| Compound | Space group | Case | Method | Remark | Result |
|---|---|---|---|---|---|
| NH₂NH(ad) on an Ir(111) slab preloaded with 1.9 C5H4Et groups per nm² | - | supercell area of 1.61 nm² | r2SCAN+rVV10//rev-vdW-DF2 | the same calculation in rev-vdW-DF2 missed its lab check on clean surfaces; the clean surface's cell may differ in width | ΔE_ads relative to the clean surface (positive = weaker adsorption) 0.56 eV |
| amorphous GaZnO_x (Ga/Zn = 5/1) | - | O atom (neighbours Ga at 1.85 Å (which has 4 O), Ga at 1.88 Å (5 O), Zn at 2.02 Å (4 O)), sample 1, generated by quenching, no defect introduced, smeared by 1 eV, energy axis anchored to the peak position measured for ZnO | LAK with a full core hole on r2SCAN geometries | not checked against measurements; a learned potential made the glass | σ_peak (O K-edge absorption, 1st of 3 peaks) 1.32 Mb; X-ray absorption cross-section σ at the 2nd of 3 O K-edge peaks 1.06 Mb; O K-edge XANES intensity at the top of peak 3 of 3 (as a cross section) 0.54 Mb |
| monoclinic ZrO₂ | - | C-C pair (CO–CO), charge -1, spin 1/2, on the O site with 4 Zr at a mean 2.21 Å and the O site with 3 Zr at a mean 2.09 Å, about C1 symmetry, nucleus: Zr with 5 O at 2.04 to 2.51 Å and 2 C at 2.14 to 2.18 Å, 2.18 Å from the atom with the most spin | DFT-HSE06 | hardly checked against measurements for such a metal; this charge is never the stable one; much of the isotropic part may be the PAW potential's error; the isotropic part is numerically unsure by about 3 MHz; the orbital term is left out, and may be large; the isotropic part lacks core polarization | isotropic hyperfine parameter a for zirconium-91 9.20 MHz |
| Nb | Im-3m | H-O pair (interstitial H and interstitial O), 108-site supercell | RPBE on rescaled r2SCAN geometries | not checked against measurements | binding energy E_b in the most energetically favorable arrangement identified (positive values indicate attraction) 0.053 eV |
| O interstitial defect in the vicinity of the orthorhombic Hf₀.₅Zr₀.₅O₂(100)/a-SiO₂ interface | - | 0.8 Å past interface 2 into the amorphous SiO₂, for q = +2 bound to 1 O + 1 Si, for q = -2 bound to 1 Hf + 2 Si | DFT-HSE06 | one site in one model; a metastable level; this method missed its lab check; includes rebonding | optical (-1 → 0) transition level above the o-Hf₀.₅Zr₀.₅O₂ VBM 0.31 eV; lattice relaxation energy following the vertical -1 → 0 transition 3.05 eV; mass-weighted displacement ΔQ between charge states 0 and -1 5.7 amu^½ Å |
| baddeleyite-type HfO₂ | - | Ca dopant on a Hf site (CaHf), charge -1, spin 1/2, about C1 symmetry, nucleus: Hf with 7 O at 2.04 to 2.22 Å, 2.2 Å from the atom with the most spin | PBEsol on HSE06 geometries | this charge is never the stable one | net unpaired spin inside the atomic Voronoi polyhedron -0.009 electrons |
| reaction Cu(cyclo[CH2CH2CHCHCH2CHCHCH])* → Cu* + cyclo[CH2CH2CHCHCH2CHCHCH]* on Al/Cu-terminated η2-CuAl(001) (axes b < c < a) | - | - | r2SCAN+rVV10//rev-vdW-DF2 | the same calculation in rev-vdW-DF2 missed its lab check; the saddle has no imaginary mode on a rigid slab | activation energy (E_a) relative to the adsorbed reactant state 0.46 eV |
| β-Ga₂O₃ | - | Be-H pair (Be_Ga–Hᵢ), charge +1, spin 1/2, on the Ga site with 4 O at a mean 1.84 Å, about C1 symmetry, nucleus: Ga with 4 O at 1.82 to 1.87 Å, 3.36 Å from the atom with the most spin | PBEsol on HSE06 geometries | - | C_Q(⁶⁹Ga) 21.1 MHz; net unpaired spin inside the atomic Voronoi polyhedron -0.001 electrons |